| crystal | case | theory | ΔE_sub [eV] |
|---|---|---|---|
| NiAs-type MnSe | silver substituting for manganese, 1 in 18 | MACE-MPA-0 (machine-learned potential) | 0.2 |